| Compound | Space group | System | Functional | Formation energy before relaxation [eV] | Change in total magnetization [μB] |
|---|---|---|---|---|---|
| Ba2CuGa3Al4 | P-4m2 | neutral Cu vacancy, Cu-rich | r²SCAN | 0.79 | 0.0 |